Nb3W5 in Pmm2 by HSE06 hybrid DFT => average DOS within approximately ±0.2 eV of the Fermi level 0.624 states/eV per atom
VRu in Cmmm by DFT (PBEsol) => frequency of the lowest Γ-point optical mode (negative values denote imaginary frequencies) 99.19 cm-1
AlS in P63/mmc by DD-RSH-CAM => computed smallest direct gap 3.723 eV
LaThN2I in P21/m, pressurized to 1 GPa by r²SCAN+SOC => atomic volume 26 A^3/atom
SrSnTe2 in R-3m by PET-OMat-S (machine-learned potential) => C44 31.84 GPa, Voigt-Reuss-Hill Poisson ratio ν_VRH 0.250, aggregate compressional wave velocity VP 3.449 km s⁻¹, transverse acoustic velocity vT in polycrystalline form 1.992 km s⁻¹, ΘD (elastic) 199.6 K
Cr2MoVN4 in P3m1, (0001)-plane biaxial strain: +2.4% by HSEsol+SOC => average DOS within approximately ±0.2 eV of the Fermi level 0.344 states/eV per atom, energy relative to the unstrained structure 24.03 meV per atom, average in-plane normal stress (+ tensile, − compressive) 18.24 GPa
CuAgZnIn in F-43m by r2SCAN meta-GGA => formation enthalpy 0.1 eV/atom
ordered Rb0.5K0.5Sr0.75Ca0.25Bi in Fmm2 by DFT (PBEsol) => bulk modulus B0 15 GPa